Calculated properties

With PET-OMat-S (machine-learned potential), we obtain for CaPt2ZnSn (P4/nmm) a G_VRH of 17.00 GPa, a Hill Young's modulus EH of 47.92 GPa, a c11 of 98.99 GPa, a c12 of 71.70 GPa, a c13 of 92.62 GPa and a c33 of 128.3 GPa.